Simulation summary

formula & symmetry & functional & remark & formation energy [eV per atom] \\
\hline
Hf$_{3}$Pt$_{3}$Ge$_{2}$C & No. 119 & mBEEF & - & -0.61 \\
Ga$_{5}$As$_{3}$Sb$_{2}$ & No. 160 & MS0 & doubtful: it includes the strain energy of another functional's geometry & -0.24 \\
CoNi$_{7}$ & No. 225 & BLYP & doubtful: it includes the strain energy of another functional's geometry & 0.05 \\
YTaN2 & P63/mmc & optB88-vdW & - & -1.77 \\